DFT results

At the Stillinger-Weber (force field) level, ordered CdS0.5Te0.25Se0.25 in I-4 shows a shear modulus (Hill average) of 31.74 GPa, a Young's modulus (Hill average) of 79.63 GPa, a highest zone-centre vibration of the computed cell of 360.6 cm⁻¹, an energy of mixing from Cd2SSe and Cd2STe in the I-42d structure of 6.417 meV/atom, a Poisson's ratio (Hill average) of 0.254 and a longitudinal speed of sound in a polycrystal of 4.221 km/s.
According to EAM (force field), Co1 Cu2 Ni1 in P3m1 has a shear modulus (Hill average) of 60.45 GPa, a Young's modulus (Hill average) of 158.8 GPa, an elastic constant C11 of 244.8 GPa, an elastic constant C12 of 120.5 GPa, an elastic constant C13 of 71.72 GPa and an elastic constant C33 of 263.1 GPa.
According to PET-OMat-S (machine-learned potential), BeCdSi2P4 in Ama2 has a shear modulus (Hill average) of 37.69 GPa, a Young's modulus (Hill average) of 96.44 GPa, a highest zone-centre vibration of the computed cell of 614.6 cm⁻¹, a Poisson's ratio (Hill average) of 0.279, a longitudinal speed of sound in a polycrystal of 6.195 km/s and a transverse speed of sound in a polycrystal of 3.427 km/s.
According to PET-OMAD-S (machine-learned potential), TaAu2Cu in P4mm has a shear modulus (Hill average) of 40.29 GPa, a Young's modulus (Hill average) of 112.2 GPa, an elastic constant C11 of 207.1 GPa, an elastic constant C12 of 157.5 GPa, an elastic constant C13 of 155.9 GPa and an elastic constant C33 of 202.9 GPa.
According to PET-OMat-S (machine-learned potential), Cu1 Sc1 Y1 in I4mm has a shear modulus (Hill average) of 25.14 GPa, a Young's modulus (Hill average) of 65.62 GPa, an elastic constant C11 of 82.06 GPa, an elastic constant C12 of 40.85 GPa, an elastic constant C13 of 46.39 GPa and an elastic constant C33 of 73.50 GPa.
According to PET-OMAD-S+D3(BJ) (machine-learned potential), Ag1 Al1 Ga1 Li1 S4 in I-4 has a shear modulus (Hill average) of 20.31 GPa, a Young's modulus (Hill average) of 54.87 GPa, an elastic constant C11 of 79.92 GPa, an elastic constant C12 of 51.31 GPa, an elastic constant C13 of 53.55 GPa and an elastic constant C33 of 75.52 GPa.
At the SevenNet-0 (machine-learned potential) level, BaCaAuO2Cl in P2/m shows a shear modulus (Hill average) of 18.56 GPa, a Young's modulus (Hill average) of 49.63 GPa, a highest zone-centre vibration of the computed cell of 541.4 cm⁻¹, an energy of mixing from Ba2AuO2Cl and Ca2AuO2Cl in the R-3m structure of 38.08 meV/atom, a Poisson's ratio (Hill average) of 0.337 and a longitudinal speed of sound in a polycrystal of 3.803 km/s.
At the PBEsol level, Cr1 H6 K3 in Fm-3m shows a shear modulus (Hill average) of 15.42 GPa, a Young's modulus (Hill average) of 38.42 GPa, an elastic constant C11 of 56.69 GPa, an elastic constant C12 of 9.45 GPa, an elastic constant C44 of 11.51 GPa and a largest spin moment on one atom of 2.219 μB.
According to PET-OMat-S (machine-learned potential), Mo7WN8 in C2/m has a shear modulus (Hill average) of 201.7 GPa, a Young's modulus (Hill average) of 509.3 GPa, a highest zone-centre vibration of the computed cell of 598.4 cm⁻¹, an energy of mixing from MoN and WN in the P63/mmc structure of 8.466 meV/atom, a Poisson's ratio (Hill average) of 0.263 and a longitudinal speed of sound in a polycrystal of 7.941 km/s.
According to MACE-MPA-0 (machine-learned potential), Ge1 Ni6 Si3 Ti1 in Amm2 has a shear modulus (Hill average) of 64.14 GPa, a Young's modulus (Hill average) of 170.3 GPa, a highest zone-centre vibration of the computed cell of 390.1 cm⁻¹, an energy of mixing from Ni6TiGe4 and Ni6TiSi4 in the P-6m2 structure of -9.693 meV/atom, a Poisson's ratio (Hill average) of 0.328 and a longitudinal speed of sound in a polycrystal of 6.044 km/s.
At the SevenNet-l3i5 (machine-learned potential) level, In1 Li1 Nb1 Rh1 in F-43m shows a shear modulus (Hill average) of 7.47 GPa, a Young's modulus (Hill average) of 22.07 GPa, an elastic constant C11 of 185.7 GPa, an elastic constant C12 of 151.4 GPa, an elastic constant C44 of 3.96 GPa and a Poisson's ratio (Hill average) of 0.477.
At the PET-MAD-S 1.6 (machine-learned potential) level, C5 Mo2 Ta4 in C2 shows a shear modulus (Hill average) of 99.59 GPa, a Young's modulus (Hill average) of 256.8 GPa, a highest zone-centre vibration of the computed cell of 674.2 cm⁻¹, an energy of mixing from Mo6C5 and Ta6C5 in the C2/m structure of 7.442 meV/atom, a Poisson's ratio (Hill average) of 0.289 and a longitudinal speed of sound in a polycrystal of 5.179 km/s.